Calculated properties

1. reaction Ru(cymene)(chd)(g) + 16 O2(g) → Ru(s) + 16 CO2(g) + 11 H2(g), chd: 1,3-cyclohexadiene, cymene: p-cymene: CCSD(T) with measured sublimation enthalpies reaction enthalpy at 298 K -66.79 eV
2. Mo(CH2CHCHCH2)3 + 3/2 NH3 → Mo + 21/4 C2H4 + 3/2 HCN (solid Mo, all other species gaseous): CCSD(T) with measured sublimation enthalpies reaction enthalpy at 298 K 1.86 eV
3. the reaction Rh(MeCp)(chd)(g) + 1/4 CH3CH2OH(g) → Rh(s) + C6H6(g) + 1/4 CH2CO(g) + 3 C2H2(g) + 2 H2(g), chd: 1,3-cyclohexadiene: ωB97M-V with measured sublimation enthalpies (remark: this method missed its lab check) reaction enthalpy at 298 K 6.17 eV